{"compound": "TaNb11", "space_group": "P2/m", "method": "DFT (r2SCAN)", "volume [Å³ per atom]": 18}
{"compound": "SrNi3", "space_group": "R-3m", "method": "SevenNet-l3i5 (machine-learned potential)", "volume [Å³ per atom]": 16}
{"compound": "CaPb2Te3", "space_group": "Immm", "method": "SevenNet-0 (machine-learned potential)", "volume [Å³ per atom]": 35}
{"compound": "NbIrPb", "space_group": "F-43m", "method": "MS2", "volume [Å³ per atom]": 20}